DFT results

Q: What does PBEsol give for Mn8N in Fm-3m (remark: doubtful)?
A: The volume is 10 Å³/atom.

Task: estimate the HSE06 result for ZnHfN2 in R-3m.
Answer: volume 14 Å³/atom

Q: What does PBEsol give for MgCu2SiS2Se2 in Fmm2?
A: The volume is 20 Å³/atom.

Task: estimate the OFR2 result for SnHgLa4Mg2 in Pmmm (remark: doubtful: the cell isn't fully relaxed).
Answer: volume 30 Å³/atom

Q: What does MACE-MPA-0 (machine-learned potential) give for Mo3GeSi5 in Imm2?
A: The volume is 14 Å³/atom.

Task: estimate the PBEsol result for Al3Zr2 in Fdd2.
Answer: volume 18 Å³/atom

Q: What does PBEsol+D3(BJ) give for Sr2AsCl in R-3m?
A: The volume is 29 Å³/atom.

Q: What does SevenNet-l3i5 (machine-learned potential) give for Ba2Mg2P2O in I4/mmm?
A: The volume is 23 Å³/atom.

Task: estimate the r2SCAN result for HfGe in Fm-3m.
Answer: volume 20 Å³/atom

Task: estimate the PBEsol result for Ag3Pd4 in Immm.
Answer: volume 15 Å³/atom

Q: What does r2SCAN give for Pd3C in P6322?
A: The volume is 13 Å³/atom.

Task: estimate the r2SCAN+rVV10 result for PdRb2SSe in Imm2.
Answer: volume 27 Å³/atom